DFT results

Within r2SCAN+rVV10, layered hexagonal GaN co-doped with 4.17 cat% Ca and 4.17 cat% Sn, held flat (zero external stress, random alloy modelled by one Ga$_{44}$Ca$_2$Sn$_2$N$_{48}$ SQS) is found to have an effective number of nearest neighbors of N of 3.5 and a mean N bond length of 1.957 angstrom.